Simulation summary

DFT (r2SCAN) predicts that arsenic on the oxygen site (As_O) in tetragonal BaTiO₃ (P4mm, no. 99) (1b site, CN = 2 (Ti), d_avg = 2.05 Å) (remark: the perfect host is probably unstable at 0 K) has a distance from the As atom to its nearest neighbour, O (charge +5) of 1.79 Å, a displacement of the As atom from the lattice site (charge +5) of 0.67 Å, a distance from the As atom to its nearest neighbour, O (charge +3) of 1.84 Å, a displacement of the As atom from the lattice site (charge +3) of 0.89 Å, a distance from the As atom to its nearest neighbour, Ti (charge 0) of 2.33 Å and a displacement of the As atom from the lattice site (charge 0) of 0.07 Å.
DD-RSH-CAM gives interstitial As in ferroelectric LiNbO3 (R3c) a distance from the As atom to its nearest neighbour, O (charge -1) of 1.88 Å.
hybrid DFT (HSE06) predicts that arsenic on the fluorine site (As_F) in trigonal YOF has a distance from the As atom to its nearest neighbour, O (charge 0) of 1.95 Å, a displacement of the As atom from the lattice site (charge 0) of 0.74 Å, a distance from the As atom to its nearest neighbour, Y (charge -1) of 2.59 Å, a displacement of the As atom from the lattice site (charge -1) of 0.17 Å, a distance from the As atom to its nearest neighbour, Y (charge -2) of 2.52 Å and a displacement of the As atom from the lattice site (charge -2) of 0.25 Å.
DFT (r2SCAN) gives arsenic on the oxygen site (As_O) in zircon-type HfSiO₄ a distance from the As atom to its nearest neighbour, O (charge +1) of 1.95 Å, a displacement of the As atom from the lattice site (charge +1) of 0.79 Å, a distance from the As atom to its nearest neighbour, Si (charge 0) of 2.10 Å, a displacement of the As atom from the lattice site (charge 0) of 0.32 Å, a distance from the As atom to its nearest neighbour, Si (charge -1) of 2.08 Å and a displacement of the As atom from the lattice site (charge -1) of 0.66 Å.
DFT (r2SCAN) predicts that an arsenic interstitial defect (Asᵢ) in ferroelectric LiTaO₃ (R3c, no. 161) (remark: the guest may have taken a host atom's site) has a distance from the As atom to its nearest neighbour, O (charge +3) of 1.94 Å and a distance from the As atom to its nearest neighbour, O (charge +1) of 2.02 Å.
DFT (r2SCAN) gives arsenic on the oxygen site (As_O) in ordered Hf₀.₅Zr₀.₅O₂ (Cmmm, no. 65) (occupying the 4g lattice site, which has 1 hafnium and 2 zirconium nearest neighbours at 2.10 Å on average) a distance from the As atom to its nearest neighbour, O (charge +5) of 1.73 Å, a displacement of the As atom from the lattice site (charge +5) of 1.63 Å, a distance from the As atom to its nearest neighbour, O (charge +3) of 1.82 Å, a displacement of the As atom from the lattice site (charge +3) of 1.56 Å, a distance from the As atom to its nearest neighbour, Hf (charge -1) of 2.46 Å and a displacement of the As atom from the lattice site (charge -1) of 0.78 Å.
DD-RSH-CAM gives arsenic on the zinc site (As_Zn) in ZnInGaO₄ (R3m, no. 160) (remark: this charge state isn't settled) a distance from the As atom to its nearest neighbour, O (charge +3) of 1.69 Å, a displacement of the As atom from the lattice site (charge +3) of 0.11 Å, a distance from the As atom to its nearest neighbour, O (charge +1) of 1.80 Å and a displacement of the As atom from the lattice site (charge +1) of 0.10 Å.
DFT (r2SCAN) predicts that As on O's site in cubic Sc2O3 (Ia-3) has a distance from the As atom to its nearest neighbour, O (charge +1) of 1.90 Å, a displacement of the As atom from the lattice site (charge +1) of 0.85 Å, a distance from the As atom to its nearest neighbour, Sc (charge -1) of 2.36 Å and a displacement of the As atom from the lattice site (charge -1) of 0.51 Å.